Simulation summary

- MoIr5Al4 in P4/mmm, (101) surface, 11.4 Å film: DFT (r2SCAN) average nearest-neighbor distance ⟨d_NN⟩ 2.523 Å, slab thickness between the outermost nuclei 11.07 Å, shortest nearest-neighbor distance 2.443 Å
- yttrium boride YB in Cmcm, (100) face, 5.3 Å thick film: DFT (r2SCAN) average nearest-neighbor distance ⟨d_NN⟩ 2.119 Å, slab thickness between the outermost nuclei 3.494 Å, shortest nearest-neighbor distance 1.636 Å